monoclinic Pt₃SSe₄Te in Cm, (010) surface plane, 5.7 Å thick / PBEsol / average nearest-neighbor distance ⟨d_NN⟩: 2.417 angstrom / vertical distance between the film's topmost and bottommost nuclei: 3.692 angstrom / minimum distance between any two atoms: 2.273 angstrom
rhombohedral C₂NbTi in R3̄m / r2SCAN / unit-cell parameter a: 3.121 angstrom / lattice parameter c: 15.26 angstrom / calculated density: 6.380 g cm⁻³ / average nearest-neighbor distance ⟨d_NN⟩: 2.197 angstrom / minimum distance between any two atoms: 2.190 angstrom
hexagonal AuPt in P6̄m2 / PBE (remark: doubtful: it includes the strain energy of another functional's geometry) / ΔE_f: 0.07 eV atom⁻¹
orthorhombic AgCu₂Sn in Ama2, (100) surface plane, 8.9 Å thick / PBEsol+D3(BJ) / WF: 4.56 eV
hexagonal ClFTi in P6₃/mmc, (112̄0) surface plane, 6.1 Å thick / PBEsol / DOS near E_F (about ±0.2 eV): 0.702 states/eV per atom / spin polarisation of the electronic states near the Fermi level: 9.50 % / largest atomic spin magnetic moment: 0.694 Bohr magnetons
IrCuAl3 in P3m1 / SevenNet-l3i5 (machine-learned potential) / lowest Γ-point phonon frequency excluding acoustic modes (imaginary reported as negative): 125.1 cm⁻¹
tetragonal LuNi₂B₂C (lutetium nickel borocarbide) in I4/mmm, aluminum-for-nickel substitution, 10% Al-doped / PBEsol / DOS near E_F (about ±0.4 eV): 0.421 states/eV per atom
monoclinic ordered InP₀.₅As₀.₅ in Cm / PW91 / computed energy gap: 0.00 eV
AgCrSeTe in R3m, (11-20) surface, 5.6 Å film / LDA / WF: 5.05 eV
trigonal Cd₂HgSe₄Zn in P3m1 / PBE / unit-cell parameter a: 4.307 angstrom / lattice parameter c: 14.19 angstrom
trigonal CaMg₂Sb₂ in P3̄m1, (0001) surface plane, 22.4 Å thick / PBEsol / surface energy: 0.59 J/m^2
monoclinic MgSiO₃ (magnesium metasilicate) in C2/m, (001) surface plane, 16.5 Å thick / rigid-ion Morse (force field) / surface energy: 1.59 J/m^2
monoclinic ordered Hf₀.₅Zr₀.₅O₂ in Pc, (010) surface plane, 15.1 Å thick / SCAN / ionization energy: 7.41 eV
alpha-SnO in P4/nmm, sheet, 2 layers / optB88-vdW / E_vac − E_CBM: 3.20 eV [experiment: SnO (P4/nmm): electron affinity 3.8 eV (printed film about 4 nm thick, UPS)]
orthorhombic Ta₂O₅ (tantalum pentoxide) in Cmmm / PBE / unit-cell parameter a: 3.876 angstrom / unit cell dimension b: 13.14 angstrom / lattice parameter c: 3.894 angstrom / calculated density: 7.401 g cm⁻³ / average nearest-neighbor distance ⟨d_NN⟩: 1.951 angstrom / minimum distance between any two atoms: 1.917 angstrom [experiment: Ta2O5 (α, orthorhombic (low)): density 8.3 g/cm³]
alpha-silicon nitride in P31c, sulfur-for-nitrogen substitution (site 4 of 4), 1 in every 16 substituted / HSE06 (remark: doubtful) / total magnetic moment per cell: 0.500 Bohr magnetons / largest atomic spin magnetic moment: 0.039 Bohr magnetons